BaF$_2$(100) slab (space group Fm$\bar{3}$m, #225), fluorite-type structure, 15.5 Å slab, relaxed in the 1×1 cell, a cut that shares one atomic plane's atoms between the two sides, with F outermost on both sides, for the Ba atom 1.00 Å below the outermost atom by r2SCAN meta-GGA → z − z$_{bulk}$ (z along the outward surface normal) 0.00 Å, in-plane shift Δr$_∥$ from the bulk lattice site 0.11 Å, Bader effective charge Q 1.71 e, shortest barium-fluorine distance 2.551 Å
TaF$_5$* → TaF$_4$* + F* over Al-terminated Al$_3$Ta(110) in the presence of 7.2 CH$_3$ per nm², cell cross-section 1.4 nm^2 by rev-vdW-DF2 (remark: this method missed its lab check on clean surfaces' barriers; the layer has a lower arrangement that the search missed; the saddle has no imaginary mode on a rigid slab; the layer rearranges into a lower form than its reference; any barrier to entering the layer is left out) → apparent activation energy relative to the gas-phase reactant -0.25 eV
interstitial H close to the a-SiO$_2$/($\bar{2}$01)-oriented β-Ga$_2$O$_3$ interface, depth of 1.5 Å in amorphous SiO$_2$ from interface 2, 1 O neighbor(s) in charge state +1, 1 Ga neighbor(s) in charge state -1 by HSE06 hybrid DFT (remark: one site in one model; one charge is only metastable; the H stays a proton, with its electrons on the stack's own atoms; this method missed its lab check; includes rebonding) → vertical level above valence band of β-Ga2O3 (charge 0 to +1) 2.52 eV, energy gained by relaxing the defect in charge state +1 from the geometry of charge state 0 2.05 eV, ΔQ (+1/0) 9.0 amu^½ Å
α-Al$_2$O$_3$ (space group R$\bar{3}$c, #167), Pt interstitial, total magnetic moment 1 μB for q = +3 and 0 μB for q = +2 by HISS (remark: the same atoms are lower as another defect; such values missed their lab check) → vertical transition energy for radiative electron capture, initial charge state +3 4.29 eV, vertical electron photoionization energy of the defect in charge state +2 7.73 eV, E$_{em}$^vert (h⁺ capture, initial q = +2) 1.71 eV, vertical optical transition energy for hole ionization at q = +3 5.15 eV
TaSi2 (space group P6222), Fe on Si's site, rich limits set by the pure elements or spontaneous vacancies, ignoring other compounds by r2SCAN meta-GGA (remark: not checked against measurements) → dissolution energy of Fe from bulk Fe (Ta-rich) 0.45 eV, dissolution energy of Fe from bulk Fe (Si-rich) 1.14 eV
silanol-terminated SiO$_2$ (α-cristobalite, (101) face) with 4.9 single ≡Si–OH sites per nm², C atom (bonded to H, 2 C and La; one of 12 alike) of intact adsorbed La(iPrCp)3, at a coverage of 0.61/nm² by r2SCAN on r2SCAN+rVV10 geometries → Bader charge on C in the ground state -0.25 e, CLS_max − CLS_min for C 1s over like atoms (initial state) 0.19 eV
the reaction CFCCHC(CF2)O* → CF2CCHCCF* + O* on Al/Cu-terminated θ-CuAl2(101) by RPBE//rev-vdW-DF2 (remark: the surface itself rearranges) → E$_a$ from the adsorbed reactant 0.67 eV
Nb$_2$O$_5$ (amorphous), reaction Nb-O + H2S → Nb-SH + H-O of one molecule with one Nb-O bond, bond with the minimum transition-state energy among those sampled by r2SCAN on r2SCAN+rVV10 geometries (remark: barely checked against measurements; a learned potential made the glass; probably about 0.2 eV too low, to judge by coupled cluster on molecules; the search is unsure in glasses with a metal; the molecule may have easier ways to react; the attacked bond doesn't fully break; a higher saddle may lie on the way) → barrier height from the molecule's lowest-energy configuration adjacent to the bond 0.23 eV
bare TiN(100) surface, I atom (bonded to H, and to Ti of the surface) of intact adsorbed HI, at a coverage of 0.86/nm² by r2SCAN+rVV10 (remark: at best metastable, as a reacted form is lower) → bonded I–H distance 1.64 Å, I–Ti(surf) bond length 3.25 Å, height h above the top non-H atom of the adsorbate-free slab 2.9 Å
(0001) surface of β-Si$_3$N$_4$ bearing 6.0 NH$_2$ and 6.0 NH per square nanometer, band of the antisymmetric N-H stretch of hydrogen-bonded NH2 bonded to Hf and Si (one mode per cell) at the reacting site after the step N-HfCl3* + N2H4 → N-HfCl2(NHNH2)* + HCl (earlier: HfCl4 binds at N-H and loses Cl as HCl), supercell cross-section 1.5 nm² by r2SCAN+rVV10 (remark: such values missed their lab check in r2SCAN+rVV10; the product may have lower forms) → vibrational frequency in the harmonic approximation 3490 cm^-1, ν̃_harm with H replaced by ²H 2561 cm^-1
bare Ti(0001), ordered monolayer of the amine C6H7N (R-NH2 → RNH2*, R = phenyl), 3.85 molecules per nm², 2 per cell by BEEF-vdW on rev-vdW-DF2 geometries (remark: not checked against measurements; r2SCAN+rVV10's magnetism here may be an artefact) → work function of the bare surface 4.53 eV
vapor-phase SiCl2 insertion into a bond of RuF5 producing Ru(SiCl2F)F4 by PBE0-D3(BJ)//ωB97X-D3(BJ) (remark: the same calculation in ωB97M-V missed its lab check on transition metals' reaction enthalpies; a species has a lower, rearranged form) → ΔH$_r$(T = 298 K) -423.2 kJ/mol
amorphous Ga2O3, O atom (neighbours Ga at 1.83 Å (which has 4 O), Ga at 1.89 Å (4 O), Ga at 1.94 Å (5 O)), defect-free, quenched sample 6, 1 eV broadening, energy scale calibrated to ZnO's measured peak by r2SCAN with half a core hole (remark: such values missed their lab check; a learned potential made the glass) → oxygen K-edge XAS onset (0.25 Mb cross-section threshold) 533.19 eV, O K-edge absorption centroid position in the 528–548 eV window 539.35 eV, location of the 1st of 2 maxima in the O K-edge absorption cross-section 535.7 eV, position of the 2nd of 2 oxygen K-edge absorption peaks 539.5 eV
Si$_3$N$_4$ on the polar planes of Al$_{0.25}$Ga$_{0.75}$N, Si atom (bonded to 4 N at 1.68 to 1.85 Å; 2.4 Å from the defect's centre; 1.6 Å into the amorphous Si3N4 from the interface at the N face (000-1) of Al0.25Ga0.75N) at an N vacancy (charge +3; 0.8 Å into the Al0.25Ga0.75N from the interface at the N face (000-1) of Al0.25Ga0.75N) in a stack by HSE06 hybrid DFT (remark: one small model of the interface) → silicon partial atomic charge (IAO scheme, ground state) 1.47 e
h-BN (space group P6$_3$/mmc, #194), H–Mg defect pair (H$_{i}$–Mg$_{B}$), at the measured lattice, charge -1, spin 1/2, about Cs symmetry, nucleus: N with 3 B at 1.45 to 1.51 Å and 1 Mg at 2.25 Å, 1.51 Å from the atom with the most spin by HSE06 hybrid DFT (remark: this charge is never the stable one; the sign means little, as η is near 1) → ¹⁴N NQCC -0.55 MHz, nuclear quadrupole coupling asymmetry η 0.92
O-deficient, La-doped monoclinic HfO$_2$ (P21/c), 12.5% of cation sites holding La and 3.12% of O sites empty for charge neutrality, epitaxially strained to the (001) plane of the polar phase at +2% biaxial strain, in its own lowest-energy orientation, single Hf$_{28}$La$_4$O$_{62}$ SQS by r2SCAN meta-GGA (remark: not checked against measurements) → one third of the trace of the static dielectric tensor at fixed strain 19.2, static permittivity normal to the film at fixed strain, with its long axis in the film's plane and its twofold axis in the film's plane 21.3, average ion-clamped dielectric constant ε$_∞$ 4.48, smallest principal component of the clamped static dielectric tensor 16.7, middle eigenvalue of the static dielectric tensor at fixed strain 19.4, largest eigenvalue of the static dielectric tensor at fixed strain 21.4
formation of [Ru(NO$_3$)$_2$(H$_2$O)$_4$] from [Ru(NO$_3$)(H$_2$O)$_5$]⁺ and NO$_3$⁻ in aqueous solution with loss of H$_2$O, ligand, in any protonation state: nitrate by DLPNO-CCSD(T)/CBS//B3LYP-D4 plus ωB97M-V/SMD solvation with no outer waters (remark: the same calculation in ωB97M-V/SMD missed its lab check; the method's mean absolute error on like measurements is 9.5 log units) → log10 of the complex formation constant at 25 °C 2.3
CaF2(111), reaction CaH* + F* + H2(g) → CaH2* + HF(g) at a top Ca atom (originally bonded to 7 F), 1.52 nm² cell by r2SCAN+rVV10 (remark: not checked against measurements) → reaction energy of the ligand's uptake 2.55 eV
BAs (F-43m) at a substitutional Te doping level of 5.7×10²⁰ cm⁻³ (As-site dopant fraction x = 1.56%), without spin-orbit coupling, periodic arrangement of neutral dopant atoms, undoped bulk r2SCAN cell dimensions by TASK on r2SCAN geometries (remark: not checked against measurements) → free-electron density normalized to the dopant density (n/N$_{dop}$) 1
initially bare Si(111), with adatoms and rest atoms (2×2), then modified (added H: 2.6 per nm²), recoil ejection of SiH from the surface, single trajectory, recoil energy 8.937 eV, whole SiH group kicked along the outward surface normal, 3 Si–Si bonds to the surface, group's Si atom 2.86 Å below the topmost atom, 1.54 nm² cell, 0 K by r2SCAN molecular dynamics → magnetisation integrated within the SiH group's atomic spheres at t = 7.12 fs 0.00 μB, magnetisation integrated within the SiH group's atomic spheres at t = 14.88 fs 0.01 μB, magnetisation integrated within the SiH group's atomic spheres at t = 24.45 fs 0.10 μB, magnetisation integrated within the SiH group's atomic spheres at t = 36.15 fs 0.12 μB, magnetisation integrated within the SiH group's atomic spheres at t = 52.06 fs 0.09 μB, magnetisation integrated within the SiH group's atomic spheres at t = 75.76 fs 0.23 μB
C(100)-(2×1):F diamond, singly F-terminated dimer atoms, etch step (*C)2(*CF)CF + F(g) → (*C)(*CF)CF2 + *C• (F• breaking the C-C back bond), 1.01 nm^2 surface supercell by HSE06-D3(BJ)//r2SCAN+rVV10 with a CCSD(T) cluster correction (remark: this method missed its lab check on barriers; semilocal DFT tends to lower or remove radicals' barriers) → activation barrier relative to the adsorbed state 3.44 eV, ΔE$_{TS}$ (relative to the separated reactants) 3.42 eV, reverse activation energy 1.32 eV
AlN, vacancy–Mg defect pair (V$_{Al}$–Mg$_{Al}$), net spin moment: 1 μB for charge +1, 2 μB for charge 0, metastable defect configuration for charge 0 by HSE06 hybrid DFT (remark: one charge is never the lowest (negative U); the same atoms are lower as another defect; the spin is unsure; may be a broken-symmetry spin state) → ΔQ (+1/0) 1.25 amu^½ Å, largest single-atom relaxation between charge states +1 and 0 0.15 Å
Ni$_3$Al (space group Pm$\bar{3}$m, #221), sulfur trapped by the aluminum vacancy by RPBE on rescaled r2SCAN geometries (remark: not checked against measurements; run without spin, though r2SCAN would give the crystal moments) → log10 of the vacancy concentration per host atom required to trap 50% of the S at 100 °C -37.1, log10 of the vacancy concentration per host atom required to trap 50% of the S at 400 °C -21.7, log10 of the vacancy concentration per host atom required to trap 50% of the S at 800 °C -14.6
the gas-phase ligand exchange ScCp2Cl + AlH3 → ScHCpCl + AlH2Cp by collision-limit rate theory on r2SCAN-D4//ωB97X-D3(BJ) (remark: not checked against measurements; no saddle was found, and the real rate may be far lower; the pair may be trapped as a complex) → log10 k$_∞$ at 100 °C (upper limit, k$_∞$ in cm³ molecule⁻¹ s⁻¹) -25.9, log10 k$_∞$ at 200 °C (upper limit, k$_∞$ in cm³ molecule⁻¹ s⁻¹) -22.0, log10 k$_∞$ at 300 °C (upper limit, k$_∞$ in cm³ molecule⁻¹ s⁻¹) -19.4, log10 k$_∞$ at 400 °C (upper limit, k$_∞$ in cm³ molecule⁻¹ s⁻¹) -17.5